Computed values

Compound; Space group; Functional; Formation enthalpy [eV per atom]
InVF3; Pm-3m; r2SCAN+U; -2.50
LaAuSi; Immm; DFT (r2SCAN); -0.93
trigonal Sr3Fe2HfO9 (strontium iron hafnium oxide); No. 164; r2SCAN+U; -2.71
triclinic Tc3Te4Cl; No. 2; r2SCAN+rVV10; -0.47
tetragonal intermetallic ScPd5Al2; No. 139; DFT (r2SCAN); -0.94
tetragonal intermetallic TiNb4Mo5; No. 123; DFT (r2SCAN); -0.10
trigonal intermetallic BaMgPd2Ga2; No. 164; DFT (r2SCAN); -0.69
cubic intermetallic MgNiCuIn; No. 216; DFT (r2SCAN); -0.14
FeN; Pmmn; DFT (r2SCAN); -0.05
orthorhombic intermetallic Y2Rh4Ga5; No. 69; DFT (r2SCAN); -0.77
tetragonal intermetallic VPdGa2; No. 123; DFT (r2SCAN); -0.41
monoclinic intermetallic Ca2ZnSn; No. 11; DFT (r2SCAN); -0.57